Simulation summary

PET-OMat-S (machine-learned potential) predicts that a sheet of ordered B2CTe0.25Se0.75 (remark: doubtful: the cell and its end members may not have kept one structure) has an energy of mixing from B2CTe and B2CSe as such sheets of -5.077 meV/atom.